Calculated properties

crystal & space group & functional & result \\
\hline
ordered Ba0.75Sr0.25Ag & Pm, No. 6 & r2SCAN & average QTAIM atomic volume of Ba 33.5 Å3; average QTAIM atomic volume of Sr 25.1 Å3; average QTAIM atomic volume of Ag 38.7 Å3 \\
Pt12ScY3 & P4/mmm, No. 123 & r2SCAN & average QTAIM atomic volume of Y 12.1 Å3; average QTAIM atomic volume of Sc 9.2 Å3; average QTAIM atomic volume of Pt 18.6 Å3 \\
K3CmO3 & Imma & r2SCAN & average QTAIM atomic volume of K 21.7 Å3; average QTAIM atomic volume of Cm 21.9 Å3; average QTAIM atomic volume of O 18.6 Å3 \\
Br4Cs2F2Nb & C2/m, No. 12 & r2SCAN+rVV10 & average QTAIM atomic volume of Cs 37.2 Å3; average QTAIM atomic volume of Nb 12.3 Å3; average QTAIM atomic volume of Br 39.0 Å3; average QTAIM atomic volume of F 17.7 Å3 \\
HoAgS2 & P43212 & r2SCAN & average QTAIM atomic volume of Ag 20.8 Å3; average QTAIM atomic volume of Ho 15.2 Å3; average QTAIM atomic volume of S 26.7 Å3 \\
Al2Au4CaSc & R-3m, No. 166 & r2SCAN & average QTAIM atomic volume of Ca 13.2 Å3; average QTAIM atomic volume of Sc 10.3 Å3; average QTAIM atomic volume of Au 27.7 Å3; average QTAIM atomic volume of Al 9.9 Å3 \\
V(SO4)2 & P1 & r2SCAN+U & average QTAIM atomic volume of V 7.0 Å3; average QTAIM atomic volume of S 3.6 Å3; average QTAIM atomic volume of O 15.4 Å3 \\
Mn4Rh4Pt5 & I4/m & r2SCAN & average QTAIM atomic volume of Mn 10.1 Å3; average QTAIM atomic volume of Rh 15.1 Å3; average QTAIM atomic volume of Pt 17.3 Å3 \\
CuGa2In & Cmcm, No. 63 & r2SCAN & average QTAIM atomic volume of Cu 14.8 Å3; average QTAIM atomic volume of In 20.4 Å3; average QTAIM atomic volume of Ga 17.5 Å3 \\
Sr12Ag5In & Immm & r2SCAN & average QTAIM atomic volume of Sr 30.5 Å3; average QTAIM atomic volume of Ag 48.9 Å3; average QTAIM atomic volume of In 76.4 Å3 \\
AlSbTi4 & C2/m, No. 12 & r2SCAN & average QTAIM atomic volume of Ti 14.3 Å3; average QTAIM atomic volume of Al 19.4 Å3; average QTAIM atomic volume of Sb 27.3 Å3 \\
N7Pa3Pu & Cmcm, No. 63 & r2SCAN & average QTAIM atomic volume of Pa 16.2 Å3; average QTAIM atomic volume of Pu 15.1 Å3; average QTAIM atomic volume of N 13.0 Å3 \\
AsPtTe2Y4 & P2/m, No. 10 & r2SCAN+rVV10 & average QTAIM atomic volume of Y 16.1 Å3; average QTAIM atomic volume of Pt 36.0 Å3; average QTAIM atomic volume of As 34.0 Å3; average QTAIM atomic volume of Te 40.4 Å3 \\
Hf2Fe3Ru & P63/mmc & r2SCAN & average QTAIM atomic volume of Hf 14.1 Å3; average QTAIM atomic volume of Fe 13.9 Å3; average QTAIM atomic volume of Ru 19.7 Å3 \\
ordered K0.5Na0.5S & P-62m, No. 189 & r2SCAN+rVV10 & average QTAIM atomic volume of K 20.9 Å3; average QTAIM atomic volume of Na 10.5 Å3; average QTAIM atomic volume of S 36.3 Å3 \\
PPtZr & P-6m2, No. 187 & r2SCAN & average QTAIM atomic volume of Zr 13.5 Å3; average QTAIM atomic volume of Pt 21.0 Å3; average QTAIM atomic volume of P 16.5 Å3 \\